Within PBE+D3(BJ), wurtzite gallium antimonide (P63mc) ((10-10) in-plane biaxial strain of -3%) is found to have an average volume per atom of 27.6 Å3/atom.